First-principles data

Compound; Space group; Theory; Shear modulus of elasticity [GPa]; Young's modulus of elasticity [GPa]; Poisson ratio; Theoretical density [g/cm³]; Bulk modulus −V(∂P/∂V) [GPa]; A^U; experimental value
WV3Te7Se; R3m, no. 160; r2SCAN+rVV10; 23.1; 57.5; 0.24; 7.18; 31.8; 1.9; -
TiFeRuSn intermetallic; F-43m, no. 216; r2SCAN; 108; 270; 0.25; 9.20; 177; 0.01; -
HfCoNiGa intermetallic; F-43m, no. 216; r2SCAN; 84.0; 217; 0.29; 11; 171; 0.49; -
VCr3Mn2 intermetallic; Cm, no. 8; r2SCAN; 76.7; 176; 0.15; 6.51; 83.9; 0.18; -
strontium manganese gallium sulfide (Sr2MnGaS5); P1, no. 1; r2SCAN; 26.6; 67.2; 0.26; 3.77; 47.1; 0.55; -
V6CrMn intermetallic; Amm2, no. 38; r2SCAN; 56.1; 141; 0.26; 6.61; 94.1; 1.1; -
sodalite-type Li4Be3P3O12Br; -; r2SCAN; 46.7; 116; 0.24; 2.65; 73.3; 0.17; -
magnesium niobium nitride (Mg2NbN3); Cmc2_1, no. 36; r2SCAN; 52.1; 137; 0.32; 3.86; 118; 1.3; -
TiMnCo4; F-43m; r2SCAN; 53.9; 147; 0.36; 7.65; 174; 1.4; -
ScCuGa intermetallic; C2/m, no. 12; r2SCAN; 60.4; 152; 0.26; 6.01; 103; 0.23; -
TiLa6Ge2S14; P3, no. 143; r2SCAN; 33.0; 84.4; 0.28; 4.49; 63.6; 0.16; -
BaCd intermetallic; Pm-3m, no. 221; r2SCAN; 13.5; 33.6; 0.25; 5.45; 22.1; 0.44; -
nickel germanide (Ni19Ge12); C2, no. 5; r2SCAN; 61.8; 166; 0.34; 8.63; 171; 0.16; -
scandium zirconium nickel germanide (ScZr2Ni4Ge4); Immm, no. 71; r2SCAN; 91.2; 229; 0.26; 7.58; 156; 0.07; -
potassium gold arsenide (K2AuAs); Cmcm, no. 63; r2SCAN+rVV10; 12.3; 31.8; 0.29; 5.08; 24.8; 1.6; -
HfRu4Al3 intermetallic; Pmmm, no. 47; r2SCAN; 106; 274; 0.29; 9.69; 215; 0.02; -
Tl2Cu3(SeO3)6; P-1; r2SCAN; 16.9; 42.4; 0.26; 5.38; 24.7; 1.7; -
copper silicide (Cu3Si); Cmmm, no. 65; r2SCAN; 47.4; 129; 0.36; 7.77; 158; 4.2; -
K4Nb2Si8O23; P-1; r2SCAN; 37.9; 91.5; 0.21; 2.90; 50.2; 0.51; -
yttrium scandium telluride (Y3ScTe4); Cmmm, no. 65; r2SCAN+rVV10; 28.2; 74.4; 0.32; 6.09; 68.5; 5.6; -
Sc3Ag4Al2 intermetallic; C2/m, no. 12; r2SCAN; 39.7; 103; 0.30; 6.07; 81.1; 0.54; -
indium gallium phosphide (In7GaP8); F-43m, no. 216; r2SCAN+rVV10; 35.7; 92.1; 0.29; 4.70; 72.3; 0.64; -
pauflerite (VO5S); -; r2SCAN+U; 44.7; 109; 0.21; 3.29; 52.7; 2.1; VO5S (α, P4/n): density 3.36 g/cm³ (powder, X-ray density)
La3MgPt2AuIn2; Amm2; r2SCAN; 29.4; 78.8; 0.34; 9.55; 81.3; 0.66; -
BaSrAu2; Amm2; r2SCAN; 15.9; 41.9; 0.31; 8.12; 37.4; 0.24; -
copper aluminum germanide (CuAlGe); F-43m, no. 216; r2SCAN; 41.6; 110; 0.32; 5.71; 102; 0.91; -
gallium niobium fluoride (GaNbF6); P312, no. 149; r2SCAN; 3.3; 9.0; 0.37; 3.25; 9.2; 11; -
BaLaMg2Ni intermetallic; P4/mmm, no. 123; r2SCAN; 22.0; 54.5; 0.24; 4.35; 34.1; 1.0; -
barium calcium scandium fluoride (BaCaSc2F10); I4/mmm, no. 139; r2SCAN; 43.0; 114; 0.32; 4.38; 107; 0.14; -
V2NiRh intermetallic; P4/mmm, no. 123; r2SCAN; 93.0; 247; 0.33; 8.75; 239; 2.1; -
SrPb3 intermetallic; Pm-3m, no. 221; r2SCAN; 21.4; 54.4; 0.27; 9.40; 39.8; 0.07; -
Ga2CuIr2CoTi2; P-4m2, no. 115; r2SCAN; 67.9; 183; 0.35; 11.2; 202; 2.0; -